compound, symmetry, case, theory, mean Ti 2p3/2 core-level shift due to screening [eV]
Ti2CH3, P-3m1, element: Ti, r2SCAN, 0.01